First-principles data

LDA gives monoclinic SnGe2Sb6S3Te9 (No. 8) (remark: doubtful: it includes the strain energy of another functional's geometry) a GeSb2STe3–SnSb2STe3 mixing energy (R3m endmembers as reference) of 0.387 meV atom⁻¹.